First-principles data

When unstrained InGaO3 (β-Ga2O3 type, C2/m) is measured, the band gap is 3.3 eV (approximate). We ran r2SCAN+D3(BJ) on InGaO3 (Cmc21) (+2% biaxial strain in the (010) plane) and found that its calculated E$_{g}$^dir is 1.989 eV.
When ScAgHfSe$_{4}$ (Imma, #74) is calculated with vdW-DF-cx, the calculated E$_{g}$^dir is 0.375 eV.
We ran LDA on C4H8N2O2Se (P-1) (+3% uniaxial strain along [010]) and found that its calculated E$_{g}$^dir is 2.512 eV.
We ran DD-r2SCANH on SnC$_{2}$N$_{2}$O$_{2}$ (P$\bar{1}$, #2) and found that its calculated E$_{g}$^dir is 5.799 eV.